DFT results

Li3GeC2 (Imm2) by DFT-PBEsol (remark: doubtful: it includes the strain energy of another functional's geometry) => formation energy 0.38 eV atom⁻¹
hexagonal lanthana (P-3m1), -1.5% biaxial strain in the (11-20) plane by DFT-PBE => mean electronic dielectric constant ε∞ 4.858, directionally averaged long-wavelength refractive index 2.204 [observed: unstrained La2O3 (P-3m1): electronic permittivity 4 (refractive index squared), refractive index 2.03 (at 589 nm)]
InCu7O4 (C2/m), +2.25% biaxial strain in the (001) plane by DFT (r2SCAN) => distance from oxygen to the furthest atom in its first coordination sphere 1.865 Å, strain component in the direction normal to (001) -3.708 %
Ca2CeWS6 (P4/mmm) by DFT-PBEsol (remark: doubtful) => electronic density of states near the Fermi level (within about 0.2 eV) 0.494 states/eV per atom, maximum local spin moment 0.510 Bohr magnetons